MgMo2O4 (space group Fd-3m, #227), element: Mo
functional: PBEsol+U+V
mean U by linear response: 4.28 eV
mean V to the ligands by linear response: 0.83 eV
d share of the valence-band top by PBEsol+U+V: 62 %

PHSF2 (space group P2_1/c, #14)
functional: r2SCAN+rVV10
volume: 15.8 Å³/atom

CaSiN (space group P-3m1)
functional: DFT-HSE06
computed least direct gap: 0.33 eV

stannite Cu2CdSiTe4 (space group I-42m)
functional: r2SCANh
computed band gap: 1.32 eV

LaRh5P2 (space group Immm, #71), (001) slab
functional: DFT-r2SCAN
surface energy: 1.85 J/m2

C40 TaSi2 (space group P6_422, #181), (10-11) slab
functional: DFT-r2SCAN
surface energy: 1.99 J/m2

La4MgTi3O12 (space group P-1, #2)
functional: DFT-HSE06
largest atomic moment: 0.64 μB
magnetisation: 0.00 T
lead of parallel spins over the best other order: -1 meV per magnetic atom

Sr2Ta2O7 (space group Cmc21)
functional: r2SCAN+rVV10
depth of the self-trapped hole's level: 2.56 eV
hole self-trapping energy: 1.05 eV
depth of the level of a hole self-trapped on O: 2.56 eV

BiSc6S4 (space group Cmcm, #63)
functional: DFT-r2SCAN
magnetic moment: 0.00 μB/atom

Bi8RuSb3S16Br4 (space group C2/m, #12)
functional: r2SCAN+rVV10
largest atomic moment: 0.33 μB
magnetisation: 0.00 T
lead of parallel spins over the best other order: -15 meV per magnetic atom

La6Ir2Cu (space group P-31m, #162)
functional: DFT-r2SCAN
density: 6.92 g/cm³
energy above competing phases: 84 meV/atom
cohesive energy: 5.06 eV/atom
states at Fermi level: 1.05 per eV per atom

Mg7In8ReF40 (space group P-1, #2), (010) slab
functional: DFT-r2SCAN
surface energy: 0.53 J/m2

thortveitite-type In2Si2O7
functional: r2SCAN+rVV10
density: 5.05 g/cm³
energy above competing phases: -27 meV/atom
cohesive energy: 5.73 eV/atom
expt.: density = 5112 kg/m³

Pb2Bi2Se5 (space group P-3m1, #164)
functional: vdW-DF-cx
formation energy: -0.45 eV/atom

Ca4RuO6 (space group R-3c)
functional: DFT-r2SCAN
magnetic moment: 0.00 μB/atom

Ni3CuO (space group Pm-3m, #221), (100) slab
functional: DFT-r2SCAN
remark: on the NiCu side of (100), next to Cu and Ni
barrier to splitting adsorbed N2 in r2SCAN: 2.31 eV
barrier to splitting gaseous N2 in r2SCAN: 1.13 eV
energy of N2's fragments side by side in r2SCAN: -0.24 eV
transition-state energy for splitting N2 in r2SCAN: 1.125 eV

SrLaFeSnO6 (space group Pc, #7)
functional: r2SCAN+U
density: 6.45 g/cm³
energy above competing phases: 24 meV/atom

ScMoO4 (space group C2/m, #12)
functional: DFT-r2SCAN
computed band gap: 0.84 eV

Th3InC2 (space group P6_3/mmc, #194)
functional: DFT-r2SCAN
magnetic moment: 0.00 μB/atom

Zn15Ti16SnO48 (space group R3, #146)
functional: r2SCANh
computed band gap: 1.02 eV

C15 CaPt2 (space group Fd-3m, #227)
functional: DFT-r2SCAN
volume: 18.7 Å³/atom

Ta5Ga3 (space group I4/mcm, #140)
functional: DFT-r2SCAN
elongation of the equilibrium shape: 1
flatness of the equilibrium shape: 1.064
share of the equilibrium shape on its main form of face: 36 %
mean surface energy of the equilibrium shape: 2.49 J/m²
formation energy of a 5 nm particle: -0.014 eV per atom
sphericity of the equilibrium shape: 0.98

Sc2Zn2In (space group P4/mbm), (001) surface
functional: DFT-r2SCAN
surface energy: 1.34 J/m2

Sc2SnSe4 (space group Fd-3m)
functional: r2SCAN+rVV10
magnetic moment: 0.00 μB/atom

Cd2Zn2Te3Se (space group C2, #5), (101) slab
functional: DFT-r2SCAN
ionization potential: 5.60 eV

Co3Al (space group Fm-3m), (210) surface
functional: DFT-r2SCAN
surface energy: 2.47 J/m2

GeS2 (space group I-42d, #122), palladium interstitial (Pd_i)
functional: r2SCAN, against HSE06's band edges
defect's donor level, below the conduction-band bottom: 1.91 eV
defect's deepest level, from the nearer band edge: 1.79 eV

wollastonite (CaSiO3) (space group P-1)
functional: r2SCAN (on a learned potential's structures, which DFT didn't relax again where its forces were small, with any size correction from that potential's own relaxations)
remark: here with no correction for the supercell's size
migration barrier for interstitial Cu along the easiest path: 0.875 eV

weberite-type La3TaO7, strontium substitutional on lanthanum (Sr_La)
functional: the study of a defect (r2SCAN, against HSE06's band edges, with one trapped carrier's self-interaction removed)
defect's formation energy in mid-gap, under the growth that favours it: -0.41 eV

OsW7S16 (space group Cm, #8), (001) slab
functional: r2SCAN+rVV10
surface energy: 0.19 J/m2

Sr2NbMoO6 (space group C2/m, #12), (100) slab
functional: r2SCAN+rVV10
surface energy: 1.55 J/m2

AgCdBr3 (space group P2_1, #4), (001) slab
functional: r2SCAN+D4
remark: perhaps lowered by a distortion
surface energy: 0.24 J/m2